We ran r2SCAN meta-GGA on Ta2NiSi (space group Amm2, #38) and found that its real part of the relative permittivity at 633 nm is 4.0 and its imaginary permittivity ε″ at 633 nm is 20. We ran r2SCAN meta-GGA on LaMgZn10 (space group Pmmm, #47) and found that its real part of the relative permittivity at 633 nm is -9.5 and its imaginary permittivity ε″ at 633 nm is 33. When AgAu5 (space group Cmmm) is calculated with r2SCAN meta-GGA, the real part of the relative permittivity at 633 nm is -12 and the imaginary permittivity ε″ at 633 nm is 1.7. When MgPtGe2 (space group Cmcm) is calculated with r2SCAN meta-GGA, the real part of the relative permittivity at 633 nm is -0.32 and the imaginary permittivity ε″ at 633 nm is 22. When YScS (space group Pmmn) is calculated with r2SCAN meta-GGA, the real part of the relative permittivity at 633 nm is -4.1 and the imaginary permittivity ε″ at 633 nm is 11. When Ca2Zn3 (space group Immm, #71) is calculated with r2SCAN meta-GGA, the real part of the relative permittivity at 633 nm is -14 and the imaginary permittivity ε″ at 633 nm is 13. We ran r2SCAN meta-GGA on Ca4Pd3Au (space group Pmm2, #25) and found that its real part of the relative permittivity at 633 nm is -5.7 and its imaginary permittivity ε″ at 633 nm is 14. We ran r2SCAN meta-GGA on La2NiPd3Ga2 (space group P3m1) and found that its real part of the relative permittivity at 633 nm is -0.94 and its imaginary permittivity ε″ at 633 nm is 12. When MgAg9In2 (space group P4/mmm, #123) is calculated with r2SCAN meta-GGA, the real part of the relative permittivity at 633 nm is -19 and the imaginary permittivity ε″ at 633 nm is 6.1. We ran r2SCAN+rVV10 on La2MgRu (space group Cmcm, #63) and found that its real part of the relative permittivity at 633 nm is 0.09 and its imaginary permittivity ε″ at 633 nm is 22. We ran r2SCAN meta-GGA on ScNi2Ge2 (space group P4/nmm, #129) and found that its real part of the relative permittivity at 633 nm is 0.28 and its imaginary permittivity ε″ at 633 nm is 16. We ran r2SCAN+rVV10 on La8P3Se4S (space group R-3m, #166) and found that its real part of the relative permittivity at 633 nm is 2.5 and its imaginary permittivity ε″ at 633 nm is 1.3. We ran r2SCAN meta-GGA on LaYPd4Ge2 (space group P-6m2) and found that its real part of the relative permittivity at 633 nm is -0.43 and its imaginary permittivity ε″ at 633 nm is 7.1. When Ta4GeC2As (space group P-6m2, #187) is calculated with r2SCAN meta-GGA, the real part of the relative permittivity at 633 nm is -2.5 and the imaginary permittivity ε″ at 633 nm is 28. We ran r2SCAN meta-GGA on Hf2ZrNi2 (space group P4/mbm) and found that its real part of the relative permittivity at 633 nm is -6.5 and its imaginary permittivity ε″ at 633 nm is 20. When Hf2PS (space group R3m, #160) is calculated with r2SCAN meta-GGA, the real part of the relative permittivity at 633 nm is -7.6 and the imaginary permittivity ε″ at 633 nm is 24. We ran r2SCAN+rVV10 on BiScS2 (space group P2/c) and found that its real part of the relative permittivity at 633 nm is 11 and its imaginary permittivity ε″ at 633 nm is 7.0. We ran r2SCAN meta-GGA on Pd8Bi2Te (space group C2/m, #12) and found that its real part of the relative permittivity at 633 nm is -4.7 and its imaginary permittivity ε″ at 633 nm is 19. When Nb2NiS5 (space group Cmcm, #63) is calculated with r2SCAN+rVV10, the real part of the relative permittivity at 633 nm is 8.2 and the imaginary permittivity ε″ at 633 nm is 18. When ScZr7 (space group Fm-3m, #225) is calculated with r2SCAN meta-GGA, the real part of the relative permittivity at 633 nm is -5.4 and the imaginary permittivity ε″ at 633 nm is 18. We ran r2SCAN meta-GGA on V6PdAl (space group Pm-3) and found that its real part of the relative permittivity at 633 nm is -6.9 and its imaginary permittivity ε″ at 633 nm is 32. We ran r2SCAN meta-GGA on Ca2Ni2Rh3B4 (space group Fmmm) and found that its real part of the relative permittivity at 633 nm is -1.8 and its imaginary permittivity ε″ at 633 nm is 16. When CaRh2GaSn (space group P4/nmm) is calculated with r2SCAN meta-GGA, the real part of the relative permittivity at 633 nm is -3.2 and the imaginary permittivity ε″ at 633 nm is 16. We ran r2SCAN meta-GGA on YAu2Al (space group R-3m) and found that its real part of the relative permittivity at 633 nm is -8.9 and its imaginary permittivity ε″ at 633 nm is 8.4.